First-principles data

Task: estimate the HSE06 on r2SCAN geometries result for an O atom (bonded to 1 In, 1 Ga and 1 Zn; 3.83 Å from the defect) (the higher in coupling of 2 such) at an O vacancy (charge +2; the missing O was bonded to 2 In and 1 Zn; nearest metals Zn at 2.0 Å, In at 2.5 Å, In at 2.6 Å, Zn at 2.8 Å and Zn at 3.0 Å) in melt-quenched amorphous InGaZnO4 (quench rate 270 K/ps) (remark: such values missed their lab check; a learned potential made the glass; includes a lasting rearrangement of the glass).
Answer: nuclear quadrupole coupling constant C_Q of ¹⁷O 5.27 MHz

Task: estimate the HSE06 on r2SCAN geometries result for an O atom (bonded to 4 In; 2.88 Å from the defect) at an O vacancy holding one H (charge +1; as H on metal; the missing O was bonded to 4 In; nearest metals In at 2.0 Å, In at 2.2 Å, In at 2.8 Å, In at 3.0 Å and In at 3.6 Å) in amorphous InZnO_x (In/Zn = 5/1) (remark: such values missed their lab check; a learned potential made the glass).
Answer: nuclear quadrupole coupling constant C_Q of ¹⁷O -2.00 MHz